Relaxed structures from a DFT study of Sn on P's site in GaP (F-43m)

They can include metastable forms, forms that only their symmetry keeps from distorting, and reference structures, such as a clean host or a free molecule. Many lattices were held, and may come from another functional. Learned potentials proposed many of the starting structures, and made any amorphous part.

A supercell with the defect (108 Ga, 107 P and 1 Sn atoms, net moment 1 μB), relaxed in HSE06:
216
Lattice="0 0 16.3558 0 16.3559 0 -16.3559 0 0" pbc="T T T"
Ga -10.899 0.004 0
Ga -13.626 2.72 0.005
Ga -16.351 5.432 0.013
Ga -10.902 5.455 0.002
Ga -13.627 8.177 0.004
Ga -8.217 8.219 0.003
Ga -2.743 8.19 0.014
Ga -10.914 10.916 0.003
Ga -5.458 10.909 0.005
Ga 0.001 10.909 0.004
Ga -13.617 13.622 0.004
Ga -8.176 13.634 0.001
Ga -2.723 13.632 0.003
Ga -16.317 16.317 0.004
Ga -2.598 2.635 0.094
Ga -5.527 5.602 0.088
P -4.071 1.329 1.4
P -14.985 1.356 1.37
P -9.529 1.371 1.354
P -12.265 4.09 1.363
P -6.834 4.109 1.388
P -1.31 4.078 1.423
P -14.993 6.815 1.363
P -9.547 6.822 1.368
P -4.095 6.878 1.43
P -12.269 9.544 1.365
P -1.361 9.545 1.365
P -6.823 9.551 1.37
P -14.988 12.266 1.365
P -9.542 12.273 1.363
P -4.088 12.269 1.364
P -12.26 14.994 1.363
P -6.809 15.002 1.356
P -1.355 14.985 1.37
Ga -8.173 0.005 2.721
Ga -10.899 2.726 2.723
Ga -5.442 2.733 2.718
Ga -13.627 5.452 2.728
Ga -8.198 5.457 2.748
Ga -2.726 5.451 2.73
Ga -10.908 8.182 2.729
Ga -0.001 8.177 2.728
Ga -13.63 10.904 2.73
Ga -8.183 10.913 2.729
Ga -2.725 10.909 2.729
Ga -16.35 13.626 2.73
Ga -10.902 13.633 2.727
Ga -5.452 13.634 2.725
Ga -13.622 16.353 2.728
Ga -16.317 2.721 2.767
Ga -5.458 8.223 2.771
Ga -2.721 16.328 2.755
P -12.26 1.362 4.087
P -6.81 1.368 4.083
P -1.355 1.356 4.098
P -14.968 4.093 4.114
P -9.554 4.089 4.102
P -4.088 4.091 4.093
P -12.27 6.819 4.091
P -6.822 6.824 4.098
P -1.362 6.816 4.093
P -14.993 9.54 4.09
P -9.544 9.546 4.089
P -4.084 9.569 4.116
P -12.266 12.269 4.089
P -6.818 12.274 4.088
P -1.358 12.265 4.092
P -14.988 14.991 4.09
P -9.538 14.997 4.085
P -4.09 14.975 4.107
Ga -5.453 0 5.449
Ga -8.177 2.725 5.449
Ga -8.181 13.633 5.449
Ga -10.901 16.354 5.449
Ga -13.616 2.722 5.459
Ga -2.723 2.723 5.45
Ga -16.353 5.454 5.455
Ga -10.912 5.456 5.457
Ga -5.455 5.455 5.451
Ga -13.632 8.18 5.454
Ga -8.185 8.184 5.456
Ga -2.724 8.181 5.455
Ga -16.354 10.902 5.454
Ga -10.906 10.906 5.453
Ga -5.457 10.919 5.461
Ga -13.628 13.629 5.453
Ga -2.722 13.621 5.459
Ga -16.35 16.35 5.456
P -14.986 1.358 6.814
P -9.542 1.362 6.811
P -4.088 1.361 6.812
P -12.268 4.09 6.816
P -6.817 4.09 6.813
P -1.361 4.088 6.814
P -14.993 6.817 6.818
P -9.548 6.821 6.815
P -4.09 6.818 6.814
P -12.269 9.542 6.816
P -6.821 9.548 6.814
P -1.36 9.541 6.818
P -14.992 12.266 6.816
P -9.542 12.269 6.814
P -4.088 12.266 6.816
P -12.265 14.993 6.814
P -6.818 14.993 6.811
P -1.357 14.987 6.815
Ga -16.352 2.721 8.169
Ga -10.914 2.723 8.166
Ga -5.457 2.721 8.171
Ga -13.626 5.455 8.175
Ga -8.185 5.454 8.17
Ga -2.727 5.451 8.171
Ga -10.909 8.18 8.18
Ga -5.457 8.182 8.169
Ga 0.001 8.179 8.178
Ga -13.631 10.903 8.178
Ga -8.183 10.906 8.179
Ga -2.724 10.91 8.172
Ga -16.353 13.627 8.18
Ga -10.905 13.629 8.176
Ga -5.456 13.62 8.165
Ga -2.724 16.35 8.169
Ga -13.628 16.352 8.179
Ga -8.182 16.353 8.17
P -12.267 1.36 9.538
P -6.822 1.357 9.53
P -1.356 1.356 9.53
P -14.981 4.08 9.529
P -9.566 4.095 9.516
P -4.092 4.087 9.531
P -12.271 6.817 9.543
P -6.823 6.822 9.529
P -1.365 6.814 9.54
P -14.995 9.539 9.542
P -9.544 9.542 9.541
P -4.099 9.558 9.524
P -12.268 12.266 9.54
P -6.82 12.269 9.537
P -1.361 12.263 9.541
P -14.992 14.991 9.541
P -9.542 14.993 9.537
P -4.083 14.967 9.513
Ga -13.625 2.722 10.904
Ga -8.217 2.724 10.862
Ga -2.735 2.71 10.882
Ga -5.468 5.444 10.881
Ga -16.335 5.451 10.879
Ga -10.907 5.454 10.903
Ga -13.633 8.178 10.905
Ga -8.182 8.179 10.903
Ga -2.729 8.208 10.873
Ga -10.907 10.903 10.903
Ga -5.457 10.911 10.902
Ga 0 10.902 10.904
Ga -13.631 13.628 10.903
Ga -8.183 13.629 10.901
Ga -2.724 13.626 10.902
Ga -5.456 16.313 10.859
Ga -10.905 16.353 10.902
Ga 0.001 16.353 10.904
P -4.086 1.299 12.2
P -6.872 4.09 12.205
P -1.338 4.063 12.236
P -4.119 6.855 12.224
P -14.99 1.36 12.265
P -9.544 1.361 12.261
P -12.267 4.089 12.266
P -14.997 6.811 12.27
P -9.543 6.816 12.266
P -12.271 9.54 12.266
P -6.82 9.548 12.263
P -1.367 9.54 12.268
P -14.993 12.263 12.265
P -9.546 12.268 12.263
P -4.09 12.268 12.265
P -12.267 14.991 12.263
P -6.818 14.988 12.261
P -1.361 14.99 12.266
Ga -5.516 2.651 13.46
Ga -2.608 5.591 13.464
Ga -16.348 2.711 13.647
Ga -10.902 2.725 13.628
Ga -13.628 5.45 13.632
Ga -8.178 5.454 13.633
Ga -16.344 8.191 13.631
Ga -10.907 8.18 13.629
Ga -5.468 8.193 13.643
Ga -13.628 10.905 13.628
Ga -8.183 10.911 13.629
Ga -2.728 10.908 13.631
Ga -16.353 13.627 13.629
Ga -10.907 13.628 13.627
Ga -5.453 13.632 13.628
Ga -8.187 16.346 13.627
Ga -13.625 16.353 13.63
Ga -2.723 16.353 13.633
P -1.311 1.306 15.005
P -12.264 1.362 14.992
P -6.818 1.357 14.975
P -14.989 4.085 14.996
P -9.542 4.092 14.991
Sn -4.117 4.057 15.035
P -12.267 6.816 14.993
P -1.354 6.827 15.012
P -6.87 6.871 15.001
P -14.987 9.547 14.999
P -4.093 9.548 14.995
P -9.566 9.566 14.989
P -12.268 12.266 14.991
P -6.817 12.27 14.992
P -1.362 12.268 14.993
P -14.968 14.969 14.989
P -9.547 14.987 14.993
P -4.087 14.991 14.992
Ga -5.438 0.012 16.349
Ga -8.162 2.741 16.346
